DFT results

- Cu diffusion along the Σ9 (221)[1-10] symmetric tilt grain boundary in fcc Ir: RPBE (remark: the same calculation in r2SCAN missed its lab check) ΔE_seg (reference: most stable solute site in bulk Ir, negative = segregation favored) -0.20 eV